First-principles data

- HfW₃Si₃Ge (Pm, no. 6), on the lattice of HfTi3Si3Ge: PBE mean density of states in a window of roughly ±0.2 eV centred on E_F 0.622 states/eV per atom